crystal & space group & case & method & remark & result \\
\hline
outward migration of phosphorus at the Ni/Si-terminated (111) surface of NiSi & - & axes b < a < c, 1.3 P atoms/nm², from its most stable site 2.15 to 4.3 Å deep to that up to 2.15 Å deep & BEEF-vdW on rescaled rev-vdW-DF2 geometries & not checked against measurements; metastable, as a structure with a displaced host atom lies over 1 eV lower; the saddle leads to a state with a displaced host atom; not the effective barrier, as the route passes a lower minimum that would trap the atom & saddle-point energy relative to the initial site, ZPE not included 0.01 eV \\
second intermediate in the aqueous cleavage of the Si-O bond of SiF3-OAl(OH)3⁻ (a cluster model of a silicate of Al) by HF2⁻ & - & 3 further explicit waters, etchant at 1 mol/L, associative path; at this point: adduct & B3LYP-D4/C-PCM & continuum solvation is poor at so high a charge & Si–O(leaving group) distance 1.826 Å \\
LaCl$_2$(CO) + Cl channel of gas-phase LaCl$_3$(CO) dissociation & - & - & PBE0-D3(BJ)//ωB97X-D3(BJ) & not checked against measurements & BDE(0 K) 4.71 eV \\
amorphous HfO$_2$ with 6.7 F atoms/nm² & - & O atom (bonded to H and C, and to Hf of the surface; donating an H bond to F) of intact adsorbed iPrOH, at a coverage of 0.84/nm² & r²SCAN+rVV10 & one small patch, and a learned potential made the glass; the surface is metastable, as it has a lower form; a bond of the surface opens & O–H bond length 0.98 Å; O–C bond length 1.47 Å; adsorbate–surface O–Hf bond length 2.19 Å; H···F hydrogen-bond length (as donor) 1.67 Å; height relative to the topmost heavy atom of the surface before adsorption -0.7 Å \\
formation of the [Ti(H$_3$SiO$_4$)$_2$(OH)$_3$(H$_2$O)]⁻ anion by H⁺ release from aqueous [TiO(H$_3$SiO$_4$)$_2$(H$_2$O)$_3$] & - & ligand, in any protonation state: silicate & LC-ωPBE-D3(BJ)/SMD//B3LYP-D4 with no outer waters and a literature proton hydration energy & the same calculation in ωB97M-V/SMD missed its lab check; the method's mean absolute error on like measurements is 4.1 log units & ionisation constant pKa at 25 °C 7.7 \\
antiparallel bilayer of Sb2Te3 sliding from AbCaB CbAcB to AbCaB AcBaC stacking & - & bottom-up stacking notation, uppercase anions & optB86b-vdW & the same calculation in r2SCAN+rVV10 missed its lab check; sensitive to the choice of valence shells & Frenkel–Kontorova soliton width for a shear wall 3.06 nm \\
P63mc 4H-SiC with 6.25% Cd occupancy of the C sublattice (3.0×10²¹ cm⁻³) & - & neutral dopants periodically arranged on hexagonal sites (4 Si neighbors, symmetry 3m), undoped lattice constants from r2SCAN, SOC omitted & r2SCAN & not checked against measurements; the structure may be peculiar to so small a cell; another form is close in energy, and other methods may prefer it & shift caused by doping in the lowest of the levels split from the top of the valence band -0.265 eV; Bloch spectral weight of the lowest level of the split VBM 71 %; shift of the second-lowest VBM sublevel (doped − undoped) 4.079 eV; VBM spectral weight (second split component from the bottom) 8 % \\
gas-phase oxidative addition Ir(EtCp) + SiHCl3 → IrH(SiCl3)(EtCp) & - & - & ωB97X-D3(BJ) & an atom bridges the metal and another atom in the product & ΔS$_{rxn}$ at 298 K and 1 bar -201.5 J/(mol K); zero-point vibrational energy contribution to the heat of reaction 7.5 kJ/mol \\
monoclinic zirconia & - & gallium-for-zirconium substitution, charge +1, spin 1, about C1 symmetry, nucleus: Zr with 7 O at 2.06 to 2.27 Å, 3.72 Å from the atom with the most spin & HSE06 & a lower, rearranged state exists; the isotropic part lacks core polarization & ⁹¹Zr anisotropic hyperfine coupling constant b (A∥ = a + 2b) -0.30 MHz \\
uncoated wurtzite-phase ZnO (10$\bar{1}$0) & - & ordered monolayer of the phosphonic acid C6H6F9O3P (R-PO(OH)2 → RPO3H* + H*, R = 1H,1H,2H,2H-perfluorohexyl, H* on a surface anion) & rev-vdW-DF2 & this kind of calculation missed its lab check & most stable coverage by energy per molecule (among 1.99, 2.39 and 2.98) 2.98 molecules/nm² \\
gaseous IrCp(CO)(NH3) & - & name: ammine(carbonyl)(cyclopentadienyl)iridium & binary-encounter-Bethe (BEB) theory on G0W0 levels//ωB97X-D3(BJ) & not checked against measurements & maximum total electron-impact ionization cross section 28.1 Å²; incident electron energy at maximum ionization cross section 71 eV \\
α-alumina & R$\bar{3}$c, no. 167 & arsenic-for-oxygen substitution, charge-neutral, 1 unpaired spin & r²SCAN + T-matrix & not checked against measurements; leaves out scattering by the defect's spin or reorientation & frequency of the lowest phonon-scattering resonance, sharp or broad, determined from scattering phase shifts 3.4 THz \\